Clᵢ diffusion in molybdenum (space group Im3̄m, No. 229) (p(HCl) = p(H₂) = 1 bar, assuming a dilute solution and no compound formation) was studied in RPBE + harmonic transition-state theory on rescaled r2SCAN geometries and vibrations (remark: not checked against measurements), where its common logarithm of the permeability coefficient in atoms per metre per second at 100 °C equals -82.1, its common logarithm of the permeability coefficient in atoms per metre per second at 400 °C equals -38.0 and its common logarithm of the permeability coefficient in atoms per metre per second at 800 °C equals -17.4. An O atom (neighbours Ga at 1.84 Å (which has 4 O), In at 2.13 Å (5 O), In at 2.23 Å (5 O); 2.42 Å from the defect) at interstitial H (charge -1; as H on metal; nearest metals In at 1.9 Å, In at 2.0 Å, In at 2.4 Å, Ga at 2.7 Å and Ga at 3.2 Å) in amorphous In-Ga oxide (In:Ga = 2:1) was studied in HSE06 on r2SCAN geometries (remark: such values missed their lab check; a learned potential made the glass; usually not the lowest form at this charge), where its nuclear quadrupole coupling constant C_Q of ¹⁷O equals 5.13 MHz and its electric field gradient asymmetry parameter equals 0.47.